{"compound": "YScAlN3", "space_group": "P3m1", "system": "(11-20) surface, 6.3 Å film", "method": "PBE", "ionization potential (IP) [eV]": 3.3}
{"compound": "Cu", "system": "slab cut parallel to the (111) plane, ~8 Å thick, outermost Cu replaced by Pd", "method": "PBEsol", "density of states N(E) averaged over approximately EF ± 0.2 eV [states/eV per atom]": 0.407}
{"compound": "CuAl2-type Fe₂B", "system": "Co-for-Fe substitution, 1/16 substitution", "method": "r²SCAN", "a [Å]": 5.088, "unit-cell parameter c [Å]": 4.220, "average distance from the impurity site to the 15 nearest atoms [Å]": 2.496, "per-atom volume change ΔV/V0 [%]": -0.485}
{"compound": "MoVS4", "space_group": "Pmma", "system": "sheet, 1 layer", "method": "PET-MAD-S 1.6 (machine-learned potential)", "remark": "doubtful: it includes the strain energy of another functional's geometry", "formation energy from the elements [eV per atom]": -1.0}